| formula | symmetry | system | theory | electron affinity (EA) [eV] |
|---|---|---|---|---|
| LiMgInO3 | Imm2 | (010) surface, 8.6 Å film | MGGAC | 2.6 |